Computed values

Within WC, SrLi (P4/mmm) (remark: doubtful: it includes the strain energy of another functional's geometry) is found to have a mixing energy relative to Sr and Li in the Fm-3m structure of 21.34 meV atom⁻¹.